When tetradymite-type Bi₂Te₂Se (temperature: 600, carriers: holes, doping: 19) is calculated with r2SCAN, the rate at which polar phonons scatter holes in the pure crystal at 600 K is 148.2 per ps, the holes' deformation potential is 4.5 eV and the electronic permittivity, as AMSET was given it is 19.0.
We ran Boltzmann equation in r2SCAN, with Pb's mass set to 72.6 on BeZnPb₂As₄ (No. 82) (temperature: 300, mass of: Pb, mass: 72.6) (remark: without scattering by electrons) and found that its mean lattice thermal conductivity at 300 K by the Boltzmann equation in r2SCAN, with one element's mass changed is 14.56 W/(m K), its lattice thermal conductivity in its best direction at 300 K by the Boltzmann equation in r2SCAN, with one element's mass changed is 15.16 W/(m K), its lattice thermal conductivity in its worst direction at 300 K by the Boltzmann equation in r2SCAN, with one element's mass changed is 13.38 W/(m K), its ratio of the best direction's lattice thermal conductivity to the worst's at 300 K by the Boltzmann equation in r2SCAN, with one element's mass changed is 1.13, its mean lattice thermal conductivity with one isotope of each element at 300 K by the Boltzmann equation in r2SCAN, with one element's mass changed is 14.75 W/(m K) and its lattice thermal conductivity along a at 300 K by the Boltzmann equation in r2SCAN, with one element's mass changed is 15.16 W/(m K).
When BaIn2Te2S2 (Cccm) is calculated with strained cells' stresses (r2SCAN), the longitudinal modulus, as AMSET was given it is 45 GPa.
We ran r2SCAN+rVV10, from the Fermi surface on Sr₃Ag₂ (No. 148) and found that its mean plasma frequency is 2.44 eV.
When Hf₃SiC (No. 63) is calculated with Eliashberg theory (on r2SCAN's linear response, with PBEsol's spin-orbit correction), the Sommerfeld coefficient γ in r2SCAN, with any correction for spin-orbit coupling is 7.92 mJ/(mol K²), the superconducting temperature by anisotropic Eliashberg theory in r2SCAN, with any correction for spin-orbit coupling is 0.4 K, the electron-phonon coupling λ is 0.41, the superconducting temperature by isotropic Eliashberg theory in r2SCAN, with any correction for spin-orbit coupling is 0.4 K, the London penetration depth without defects in r2SCAN, with any correction for spin-orbit coupling is 58 nm and the coherence length without defects in r2SCAN, with any correction for spin-orbit coupling is 1102 nm.
We ran HSE06 on Al2TeSe2 (Cc) and found that its calculated least direct gap is 1.95 eV and its calculated band gap with spin-orbit coupling is 1.85 eV.
We ran r2SCAN+U on Cu₃Co₃Te₂O₁₂ (No. 148) and found that its net moment is 0.0 μB per atom.
We ran rev-vdW-DF2 on LaNbSi (P4/nmm) and found that its energy of formation is -0.5 eV per atom.
When a (1-10) slab of K₄ZnW₃O₁₂ (No. 2) is calculated with r2SCAN, the surface energy is 0.4 J/m².
We ran HSE06 on KAg₂AsO₄ (No. 121) and found that its highest vibration at Γ, without the longitudinal shift, in HSE06 is 801 cm⁻¹, its strength of the strongest infrared line in HSE06 is 1092 km/mol per formula unit, its strength per volume of all the infrared lines in HSE06 is 25.30 km/mol per Å³, its share of the strongest infrared line in the strength of all, in HSE06 is 34 % and its frequency of the strongest infrared line in HSE06 is 791 cm⁻¹.
We ran r2SCAN on La₂LuSe₃ (No. 164) and found that its shear modulus is 37 GPa and its Young's modulus is 96 GPa.
When a (001) slab of NdNiSi₂ (No. 63) (no spin) is calculated with r2SCAN, the surface energy is 1.4 J/m².
When rutile TaO₂ (No. 136) is calculated with r2SCAN, the spin polarisation of the current, negative for the minority spin is 0.00 %, the lowest plasma frequency of any direction is 2.98 eV, the highest plasma frequency of any direction is 7.62 eV, the resistivity times mean free path is 12.2 10⁻¹⁶ Ω m², the resistivity times mean free path, along the best axis is 6.3 10⁻¹⁶ Ω m² and the resistivity times mean free path, along the worst axis is 22.7 10⁻¹⁶ Ω m².
We ran r2SCAN+U on Sr4V3O10 (I4/mmm) and found that its bulk modulus is 157 GPa.
We ran r2SCAN on Heusler Cu₂TiAl and found that its resistivity at 300 K of a square wire 8 nm wide in r2SCAN, with any correction for spin-orbit coupling is 25.0 μΩ cm, its Drude lifetime of the electrons at 300 K in r2SCAN, with any correction for spin-orbit coupling is 13.4 fs, its phonon-limited resistivity at 77 K by Ziman's formula is 2.42 μΩ cm, its plasma energy in r2SCAN, with any correction for spin-orbit coupling is 4.85 eV, its rise of the phonon-limited resistivity with temperature at 300 K in r2SCAN, with any correction for spin-orbit coupling is 0.366 % per K and its ratio of the highest to the lowest resistivity by direction in r2SCAN, with any correction for spin-orbit coupling is 1.00.
When CrAs (No. 194) is calculated with r2SCAN, the energy above competing phases is -106 meV/atom.